Within r2SCAN meta-GGA, the (101) surface of Co4Ni (space group I4/m) (ending in half a plane of Ni over Co) is found to have a moment within spheres of topmost atoms (Ni) of 0.88 μB and a moment within spheres of topmost atoms (Co) of 2.08 μB.
the SnCu₃F₈ (101) surface (space group C222, orthorhombic) (terminated by F (out of CuF₂) over CuF (out of CuF₂) and CuSnF₄) was studied in r2SCAN meta-GGA, where its moment within spheres of topmost atoms (Cu) equals 0.17 μB.
the VTiO₄ (111̄) surface (space group P2₁/c, monoclinic) (terminated by O over TiVO₂) was studied in r2SCAN+U, where its moment within spheres of topmost atoms (V) equals 0.72 μB.
Within r2SCAN+U, the (0001) surface of Ba2MnB6O12 (space group R-3) (ending in Ba over B3O6) is found to have a moment within spheres of topmost atoms (Mn) of 4.28 μB.
The (10-10) surface of FeWN2 (space group P63/mmc) (ending in N over FeW) was studied in r2SCAN meta-GGA, where its moment within spheres of topmost atoms (Fe) equals 3.30 μB.
the fergusonite cerium niobate (010) surface (terminated by 2 O over Ce) was studied in r2SCAN+U, where its moment within spheres of topmost atoms (Ce) equals 0.94 μB.
Within r2SCAN+U, the Ruddlesden-Popper dicalcium manganate (110) surface (space group I4₁/acd, tetragonal) (terminated by O over Ca₄Mn₂O₆) is found to have a moment within spheres of topmost atoms (Mn) of 2.45 μB.
the MnTbSi (102) surface (space group P4/nmm, tetragonal) (terminated by Si over Tb and Mn) was studied in r2SCAN meta-GGA (remark: 4f moments left out), where its moment within spheres of topmost atoms (Mn) equals 3.66 μB.
Within r2SCAN+U, the (110) surface of Fe2O(SO4)2 (space group C2/m) (ending in half a plane of O over O, S, half a plane of O and Fe) is found to have a moment within spheres of topmost atoms (Fe) of 3.72 μB.
the τ1-Al₃Fe₃Si₂ (101̄) surface (terminated by FeSi over Al) was studied in r2SCAN meta-GGA, where its moment within spheres of topmost atoms (Fe) equals 2.58 μB.
Within r2SCAN meta-GGA, the Ir₅CoMg₂B₂ (110) surface (space group P4/mbm, tetragonal) (terminated by half a layer of Co over MgIr₂) is found to have a moment within spheres of topmost atoms (Co) of 2.18 μB.
The (103) surface of V3Zn2 (space group I4/mmm) (ending in V over Zn, V and Zn) was studied in r2SCAN meta-GGA, where its moment within spheres of topmost atoms (V) equals 1.50 μB.
the Al₂Fe₃B₂ (001) surface (space group P2/m, monoclinic) (terminated by Al over Fe) was studied in r2SCAN meta-GGA, where its moment within spheres of topmost atoms (Fe) equals 2.27 μB.
Within r2SCAN meta-GGA, the Ti₂ON (100) surface (space group P4/mmm, tetragonal) (terminated by half a layer of TiO over TiN) is found to have a moment within spheres of topmost atoms (Ti) of 0.25 μB.
The (100) surface of Ba2TaO5 (space group Pnma) (ending in BaO2 over O, Ta and Ba) was studied in r2SCAN meta-GGA, where its moment within spheres of topmost atoms (O) equals 0.02 μB.
The (001) surface of Sr2ScIrO6 (space group C2/m) (ending in half a plane of Sc over O) was studied in r2SCAN meta-GGA, where its moment within spheres of topmost atoms (Ir) equals 0.73 μB.
The (001) surface of BaTi2As2O (space group P4/mmm) (ending in half a plane of Ba over As) was studied in r2SCAN meta-GGA, where its moment within spheres of topmost atoms (Ti) equals 0.44 μB.
the α-VO₄Te (010) surface (terminated by O over V, Te and O) was studied in r2SCAN+U, where its moment within spheres of topmost atoms (V) equals 0.04 μB.
the CoPO₃F·3H₂O (111̄) surface (space group P1̄, triclinic) (terminated by 2 O over 2 H) was studied in r2SCAN+U+rVV10, where its moment within spheres of topmost atoms (Co) equals 2.58 μB.
Within r2SCAN+U, the VMgO₂ (101̄10) surface (space group R3̄m, rhombohedral) (terminated by O over MgV) is found to have a moment within spheres of topmost atoms (V) of 1.42 μB.
the monoclinic vanadium sesquioxide (100) surface (terminated by O over V) was studied in r2SCAN+U, where its moment within spheres of topmost atoms (V) equals 1.43 μB.
Within r2SCAN meta-GGA, the (101) surface of Rh2MnSb (space group I4/mmm) (ending in half a plane of Sb over Rh) is found to have a moment within spheres of topmost atoms (Mn) of 4.05 μB.
The (001) surface of Fe2As (space group P4/nmm) (ending in FeAs over 2 Fe) was studied in r2SCAN meta-GGA, where its moment within spheres of topmost atoms (Fe) equals 2.97 μB.
Within r2SCAN+U, the SrNi₂P₂O₈ (001) surface (space group P1̄, triclinic) (terminated by Sr over 2 O) is found to have a moment within spheres of topmost atoms (Ni) of 1.69 μB.
the Heusler MnPd₂Ge (110) surface (space group Fm3̄m, cubic) (terminated by MnPd2Ge over MnPd2Ge) was studied in r2SCAN meta-GGA, where its moment within spheres of topmost atoms (Mn) equals 4.34 μB.
Within r2SCAN meta-GGA, the Rh₂MnSc (111) surface (space group P4/mmm, tetragonal) (terminated by Rh2MnSc over Rh2MnSc) is found to have a moment within spheres of topmost atoms (Mn) of 4.13 μB and a moment within spheres of topmost atoms (Rh) of 0.32 μB.
the Cu₃Mn (111) surface (space group Pm3̄m, cubic) (terminated by Cu3Mn over Cu3Mn) was studied in r2SCAN meta-GGA, where its moment within spheres of topmost atoms (Mn) equals 4.15 μB.
Within r2SCAN+U, the (01-12) surface of BaCo2(PO4)2 (space group R-3) (ending in O over Co) is found to have a moment within spheres of topmost atoms (Co) of 2.51 μB.
Within r2SCAN meta-GGA, the Cu₅La₅O₁₃ (110) surface (space group P4/m, tetragonal) (terminated by half a layer of LaCuO over O) is found to have a moment within spheres of topmost atoms (Cu) of 0.20 μB.
the Bi₂AgF₁₂ (101) surface (space group P1̄, triclinic) (terminated by F over F and F) was studied in r2SCAN+rVV10, where its moment within spheres of topmost atoms (Ag) equals 0.58 μB.
The (110) surface of VO2 (space group I4/m) (ending in O over V) was studied in r2SCAN+U, where its moment within spheres of topmost atoms (V) equals 0.78 μB.
Within r2SCAN+U, the Co₅Ba₅O₁₄ (100) surface (space group C2, monoclinic) (terminated by Ba₂CoO₂ over O) is found to have a moment within spheres of topmost atoms (Co) of 2.60 μB and a moment within spheres of topmost atoms (O) of 0.27 μB.